Calculated properties

As1 Lu1 Sc1 Te1 (R3m) was studied in OFR2, where its volume per atom equals 23.5 Å^3/atom. Within SOGGA, Re4 Sc1 Ti1 (F-43m) is found to have a density of states N(E) averaged over approximately E$_{F}$ ± 0.4 eV of 0.902 states/eV per atom. cesium hexafluorostannate (Cs$_{2}$SnF$_{6}$) (P-3m1) was studied in r²SCAN, where its static dielectric constant ε$_{0}$ equals 6.3. Within HSE06+D3(BJ), Nb3 Te2 (I4/mmm) (under biaxial strain of -1% in the (001) plane) is found to have a volume per atom of 20.1 Å^3/atom.